Computed values

Within RPBE at r²SCAN's lattice, P substituting for Si complexed with P substituting for Si in zircon-type ZrSiO4 (q = 0, point group Cs) (remark: the structure may be metastable in r2SCAN) is found to have a mean P–O distance over 4 neighbors of the defect P with the shorter nearest-O distance of 1.552 Å and an avg. P–O separation (3 O neighbours, P of the defect more distant from its closest O) of 1.592 Å.
Within r²SCAN, a Si antisite on the Hf site complexed with P substituting for Si in hafnon (hafnium(IV) silicate) (C1 geometry, q = -1) is found to have a mean separation of the defect's phosphorus atom from 4 neighbouring oxygen atoms of 1.537 Å and a total spin magnetic moment of 0 Bohr magnetons.